{"formula": "intermetallic Nb3Pd", "sg": "Pm-3n, #223", "xc": "HSE06", "remark": "doubtful: it includes the strain energy of another functional's geometry", "E_form [eV atom⁻¹]": -0.2}
{"formula": "CsTaF6 (cesium hexafluorotantalate(V))", "sg": "Fm-3m, #225", "xc": "PBEsol", "Poisson's ratio (Voigt–Reuss–Hill average)": 0.363}
{"formula": "BiGeTe2", "sg": "R-3m", "xc": "MACE-MPA-0 (machine-learned potential)", "shear modulus (VRH average) [GPa]": 18.88, "Hill Young's modulus EH [GPa]": 49.54, "stiffness matrix element C11 [GPa]": 67.24, "stiffness matrix element C12 [GPa]": 20.03, "stiffness matrix element C13 [GPa]": 40.49, "stiffness matrix element C33 [GPa]": 63.17}
{"formula": "ordered Hg0.4Zn0.6Se0.8Te0.2", "sg": "R3m, #160", "case": "+0.5% biaxial strain in the (0001) plane", "xc": "r2SCAN", "length of lattice vector a [Å]": 4.230, "c [Å]": 51.73, "ρ [g cm⁻³]": 6.468, "average nearest-neighbor distance [Å]": 2.543, "shortest Hg–neighbor distance in the first coordination shell [Å]": 2.644, "maximum first-shell bond length around mercury [Å]": 2.660}
{"formula": "ordered Mg0.2Cd0.8Te", "sg": "I-4m2, #119", "case": "-3% biaxial strain in the (001) plane", "xc": "PBEsol", "E(ε) − E(0) [meV per atom]": 7.956, "direction-averaged in-plane stress σip (positive for tension) [GPa]": -1.280}
{"formula": "AgCu2AsTe4", "sg": "I-42m, #121", "case": "-0.8% biaxial strain in the (001) plane", "xc": "HSE06", "average volume per atom [Å³/atom]": 28}
{"formula": "intermetallic Ni2Ag3", "sg": "R-3m, #166", "case": "on the lattice of Pt2Ag3", "xc": "PBEsol", "theoretical Eg [eV]": 0.0}
{"formula": "KNa2Au3SbAs", "sg": "R3m, #160", "xc": "N12-SX", "effective mass of electrons [m_e]": 0.14}